Computed values

When NaLaCo2O5 (space group P2_1/m) is calculated with r²SCAN, the bulk modulus B is 157 GPa.
When ordered K0.125Na0.875CO2 (space group P1) is calculated with r²SCAN+rVV10, the modulus of rigidity is 17 GPa and the tensile modulus is 44 GPa.
We ran r²SCAN+rVV10 on Pt4AlSn3Te4 (space group P1) and found that its formation energy from the elements is -0.55 eV atom⁻¹.
When NaBa4Lu3H6O6 (space group R-3) is calculated with r²SCAN, the ε_elec from r2SCAN is 3.74.
We ran r²SCAN on Cr2SbO6 (space group P4_2/mnm) and found that its density is 5.77 g cm⁻³, its E_compound − E_competing phases is 3 meV/atom, its cohesion energy is 4.98 eV atom⁻¹ and its electronic DOS g(E_F) is 0.26 per eV per atom.
We ran r²SCAN+rVV10 on GeOsSe (space group Pca2_1) and found that its atomic volume is 17.4 A^3/atom.
We ran r²SCAN on Ti13Pt19N6 (space group Pm-3m) and found that its atomic volume is 13.6 A^3/atom.
When InSn3Bi (space group P2_1/m) is calculated with r²SCAN+rVV10 (remark: with most of the surface rearranged), the elongation ratio of the Wulff shape is 1.06, the equilibrium morphology flatness is 1.08, the relative area of the most exposed facet family in the Wulff construction is 18 %, the Wulff-shape surface energy Σγ_hkl A_hkl/ΣA_hkl is 0.49 J/m2, the formation energy of a 5 nm nanoparticle is 0.225 eV atom⁻¹ and the equilibrium crystal shape (ECS) sphericity Ψ is 0.96.
When the (010) K2BeTiO4 surface (space group Pca2_1) is calculated with r²SCAN+rVV10, the E_surf is 0.62 J/m2.
We ran r²SCAN on Mg2Ti3Pt23 (space group P4/mmm) and found that its formation energy from the elements is -0.61 eV atom⁻¹.
We ran r²SCAN+rVV10 on KThIr3Si3 (space group P4/nmm) and found that its bulk modulus B is 35 GPa.
When Ra7Ti8O24 (space group Pm-3m) is calculated with r²SCAN+rVV10 (remark: the magnetic order is undecided), the total magnetic moment per atom is 0.05 μB per atom.
We ran HSE06 on barium copper sulfur fluoride (space group P4/nmm) and found that its total magnetic moment per atom is 0.00 μB per atom.
We ran HSE06, as a correction to r²SCAN+rVV10 on the (010) surface of HgZn6Ga2S9Cl2 (space group Imm2) and found that its ionization energy of the lowest-energy surface (HSE06) is 7.87 eV and its electron affinity (EA) from the HSE06 hybrid functional is 5.21 eV.
We ran r²SCAN+rVV10 on W7Mo4Tc2Pb (space group P4/nmm) and found that its elongation ratio of the Wulff shape is 1, its equilibrium morphology flatness is 7.77, its relative area of the most exposed facet family in the Wulff construction is 81 %, its Wulff-shape surface energy Σγ_hkl A_hkl/ΣA_hkl is 0.95 J/m2, its formation energy of a 5 nm nanoparticle is 0.276 eV atom⁻¹ and its equilibrium crystal shape (ECS) sphericity Ψ is 0.50.
When Ta3S2 (space group I4/mmm) is calculated with r²SCAN+D4, the total magnetic moment per atom is 0.00 μB per atom.
When CuTaWO6 (space group P-42_1m) is calculated with r²SCAN+U, the density is 8.26 g cm⁻³ and the E_compound − E_competing phases is 50 meV/atom.
When CuSc3SiS7 (space group P6_3) is calculated with HSE06, the calculated direct band gap is 2.56 eV.
We ran r²SCAN+rVV10 on Ge28Sb3 (space group R3m) and found that its formation energy from the elements is 0.05 eV atom⁻¹.
We ran r²SCAN+rVV10 on Rh5Zn2In5 (space group Pmn2_1) and found that its density is 10.46 g cm⁻³, its E_compound − E_competing phases is 83 meV/atom, its cohesion energy is 4.19 eV atom⁻¹ and its electronic DOS g(E_F) is 0.36 per eV per atom.
We ran r²SCAN on the (010) surface of IrCu2Zn (space group Cmcm) and found that its E_surf is 1.68 J/m2.
We ran r²SCAN+rVV10 on Na3C26(BH4)2 (space group P3) and found that its atomic volume is 9.5 A^3/atom.
When LiMgCd3InO6 (space group Fdd2) is calculated with HSE06, the calculated direct band gap is 2.36 eV and the calculated band gap in the presence of spin-orbit coupling is 2.13 eV.
When CsKAgSeBr (space group Cmc2_1) is calculated with DD-RSH-CAM with spin-orbit coupling, the calculated energy gap is 2.47 eV.